At the HSE06 level, a neutral P-on-As antisite defect in Al6P2AsSb3 in P3m1 (supercell size: 48 atoms) shows a calculated largest gap near E_F of 0.867 eV and a calculated E_LUMO − E_HOMO of 0.867 eV.

At the HSE06 level, Cs3ReO4 in Imm2 (remark: doubtful) shows a calculated largest gap near E_F of 2.982 eV.

At the PBEsol+SOC level, CaLaPTe in R3m shows a calculated largest gap near E_F of 0.592 eV and a calculated E_LUMO − E_HOMO of 0.592 eV.

According to rVV10, Mn substituting for Sn in SnSb2Te4 in R-3m (1 in 4) has a calculated largest gap near E_F of 0.299 eV and a calculated E_LUMO − E_HOMO of 0.299 eV.

According to PBEsol, Ga at the In position (site 3 of 3) in In7Te10 in R32 (1 of 14 replaced) has a calculated largest gap near E_F of 0.822 eV and a calculated E_LUMO − E_HOMO of 0.822 eV.

At the HSE06 level, Ge substituting for Ga (site 2 of 2) in Ga4Al3Sb7 in R3 (1 in 8) shows a calculated largest gap near E_F of 0.845 eV and a calculated E_LUMO − E_HOMO of 0.000 eV.

According to r2SCAN, Rb at the Ba position (site 1 of 2) in Ba4GaTaO8 in Cmmm (25% Rb substitution) has a calculated largest gap near E_F of 3.861 eV and a calculated E_LUMO − E_HOMO of 0.000 eV.

According to MN15, In substituting for As in GeAs2Te4 in R-3m (1 in 8) has a calculated largest gap near E_F of 1.416 eV and a calculated E_LUMO − E_HOMO of 1.416 eV.